Calculations on ErPO4 (I41/amd) with B3LYP yield a lattice parameter along the a axis of 6.898 Å and a c-axis lattice parameter of 6.018 Å. Experimentally, ErPO4 (I41/amd) has a = 6.851, c = 5.997 Å (xenotime, single crystal, single-crystal X-ray diffraction).